Calculated properties

Q: What does DFT (PBE) give for CeYCu2Zn2P4 (space group Pm) (1 + 1 superlattice)?
A: The mean bond length at the Ce site for 12-fold coordination is 3.119 Å and the mean bond length at the Y site for 12-fold coordination is 3.103 Å.